First-principles data

BiSbTe3 (R3m, rhombohedral), 2D form, 3L / PBE+D3(BJ) / cleavage energy 0.47 J/m²
BN (Fmm2, orthorhombic), 2D form, 4L / rev-vdW-DF2 / cleavage energy 0.39 J/m²
rhombohedral Bi2Se3 (R-3m), sheet, 1 layer / LDA / cleavage energy 0.29 J/m²
In2Ga4Se3S3 (Cm), sheet, 2 layers / r2SCAN+D3(BJ) / cleavage energy 0.27 J/m²
Sb2SeTe2 (R3m, rhombohedral), 2D form, 2L / PBE+D4 / cleavage energy 0.49 J/m²
GeSb2Te4 (R3m, rhombohedral), 2D form, 2L / r2SCAN+rVV10 / cleavage energy 0.37 J/m²
CuSbPCl (P3m1, trigonal), 2D form, 2L / PBE+D3(BJ) / cleavage energy 0.81 J/m²
Bi2Te3 (R-3m, rhombohedral), 2D form, 2L / MACE-MPA-0+D3(BJ) (machine-learned potential) / cleavage energy 0.48 J/m²
2H-WTe2 (P63/mmc), sheet, 2 layers / vdW-DF-cx / cleavage energy 0.41 J/m²
ZrPI (P3m1, trigonal), 2D form, 1 layer thick / PET-OMat-S+D3(BJ) (machine-learned potential) / cleavage energy 0.45 J/m²
SnTiS4 (P2/m, monoclinic), 2D form, 1 layer thick / PBE+D3(BJ) / cleavage energy 0.40 J/m²
4H-SnS2 (P63mc), sheet, 3 layers / PBEsol+D3(BJ) / cleavage energy 0.58 J/m²
ZnCdCl4 (C2/m, monoclinic), 2D form, 1 layer thick / PBE+D3(BJ) / cleavage energy 0.20 J/m²
SbBr3 (R-3), sheet, 2 layers / PBE+D3(BJ) / cleavage energy 0.19 J/m²
MoWO6 (Pm, monoclinic), 2D form, 1 layer thick / vdW-DF-C09 / cleavage energy 0.47 J/m²
Bi5SbTe9 (Cm), sheet, 2 layers / rVV10 / cleavage energy 0.42 J/m²